Simulation summary

Within rSCAN, wurtzite aluminium arsenide (+1% uniaxial strain along [0001]) is found to have an average electron effective mass of 0.30 m₀. In experiments on unstrained AlAs (zincblende, F-43m), the electron mass is 0.35 m_e (X minimum).
Within rev-vdW-DF2, lithium metaarsenite (LiAsO2) [P21/m] is found to have an average electron effective mass of 0.84 m₀.
Within GLLB-SC, C4Cl4S3 [P-1] (at 4.5 GPa) is found to have an average electron effective mass of 1.30 m₀.
InAlCu2O4 [R-3m] was studied in r2SCAN, where its average electron effective mass equals 0.68 m₀.
Ir4Sb4TeS3 [R3] (on the lattice of Ir4Bi4TeS3) was studied in PBEsol, where its average electron effective mass equals 0.53 m₀.
Y3TaS7 [Cmcm] was studied in r2SCAN (remark: doubtful), where its average electron effective mass equals 0.43 m₀.
GaInPt4Hf4Sb2 [I-4] was studied in r2SCAN, where its average electron effective mass equals 0.78 m₀.
Within BEEF-vdW, VTlF8 [Amm2] (-1% uniaxial strain along [001]) is found to have an average electron effective mass of 0.57 m₀.
Within HISS, Sc2Sr2O5 [P4/mmm] is found to have an average electron effective mass of 0.77 m₀.
Within r2SCAN+rVV10, C10H22MnN4O16P4 [P-1] (at 7.5 GPa) (remark: doubtful) is found to have an average electron effective mass of 7.85 m₀.
VNbHf2O8F2 [Cm] was studied in r2SCAN (remark: doubtful), where its average electron effective mass equals 1.79 m₀.
Within r2SCAN+D3(BJ)-ATM, AuAg2RbSe2 [C2/m] is found to have an average electron effective mass of 0.36 m₀.